{"formula": "MoAg3O3F3", "sg": "R3, No. 146", "xc": "r2SCAN meta-GGA", "electronic part of the relative permittivity at the r²SCAN level": 4.38}
{"formula": "Sr2PH", "sg": "R-3m, No. 166", "xc": "r2SCAN+rVV10", "formation enthalpy [eV per atom]": -0.97}
{"formula": "SnHg2S4", "sg": "I-4, No. 82", "xc": "G0W0 from r2SCAN", "smallest direct energy gap from single-shot GW with r²SCAN orbitals and eigenvalues [eV]": 1.79, "G₀W₀/r²SCAN gap difference Eg(direct) − Eg(fundamental) [eV]": 0.00}
{"formula": "Ni2Al", "sg": "P-3m1", "xc": "r2SCAN meta-GGA", "rms electron velocity at the Fermi level [10⁵ m/s]": 5.05}
{"formula": "CuThSi", "sg": "P6_3/mmc, No. 194", "xc": "r2SCAN meta-GGA", "calculated band gap Eg [eV]": 0.00}
{"formula": "ScY2B2N3", "sg": "Cmmm, No. 65", "xc": "r2SCAN meta-GGA", "formation enthalpy [eV per atom]": -1.58}
{"formula": "SrPdAl2", "sg": "Cmcm", "xc": "r2SCAN, from the optical spectrum", "free-carrier plasma energy [eV]": 4.53}
{"formula": "Tl2CdSiTe4", "sg": "I-42m", "xc": "r2SCAN+rVV10", "formation enthalpy [eV per atom]": -0.35}